{"compound": "Rh5Ni4", "space_group": "I4/mmm", "method": "PET-OMat-S (machine-learned potential)", "wavenumber of the lowest-lying optical phonon at the Brillouin zone centre (negative if imaginary) [1/cm]": 129.7}
{"compound": "Ba3Ag4Sn2", "space_group": "C2/m", "method": "r2SCAN", "wavenumber of the lowest-lying optical phonon at the Brillouin zone centre (negative if imaginary) [1/cm]": 38.45}
{"compound": "Nb3Ga2C", "space_group": "P4132", "method": "PET-OMAD-S (machine-learned potential)", "wavenumber of the lowest-lying optical phonon at the Brillouin zone centre (negative if imaginary) [1/cm]": 95.21}
{"compound": "CaCu2Ge", "space_group": "P63/mmc", "method": "PBEsol", "wavenumber of the lowest-lying optical phonon at the Brillouin zone centre (negative if imaginary) [1/cm]": 54.26}
{"compound": "PbCd2ZnSe4", "space_group": "Cm", "method": "PET-MAD-S 1.6 (machine-learned potential)", "wavenumber of the lowest-lying optical phonon at the Brillouin zone centre (negative if imaginary) [1/cm]": 26.42}
{"compound": "ordered Ta2W0.5Mo0.5", "space_group": "P4/mmm", "method": "PET-MAD-S 1.6 (machine-learned potential)", "wavenumber of the lowest-lying optical phonon at the Brillouin zone centre (negative if imaginary) [1/cm]": 69.23}
{"compound": "TiNiAl2", "space_group": "Cmcm", "method": "MACE-MPA-0 (machine-learned potential)", "wavenumber of the lowest-lying optical phonon at the Brillouin zone centre (negative if imaginary) [1/cm]": 111.5}